| Compound | Case | Method | Remark | log10 uptake-rate ratio, Pt(111) over HfO2, at 150 °C (lower bound) | log10 uptake-rate ratio, Pt(111) over HfO2, at 250 °C (lower bound) | Maximum log10 ratio of uptake rates, Pt(111) over HfO2, at 150 °C (upper bound) | Maximum log10 ratio of uptake rates, Pt(111) over HfO2, at 250 °C (upper bound) |
|---|---|---|---|---|---|---|---|
| Pt(111) (clean) vs. a-HfO2 (6.7 OH nm⁻²) | initial uptake of tetrakis(dimethylamido)hafnium after the inhibitor acetylacetone (enol) (100 Pa; a full layer wherever it stays), precursor partial pressure 10 Pa | transition-state theory on rev-vdW-DF2//r²SCAN+rVV10 (no better than guessing on published processes) | this method missed its lab check on sticking probabilities; first steps on ideal surfaces, not a film's selectivity; one patch of a glass that a learned potential made; the limits are for a further step that takes 1 s or no time; this approach missed its lab check on selectivity; uptake on HfO2 may be too low | 14.4 | 11.8 | 20.6 | 19.5 |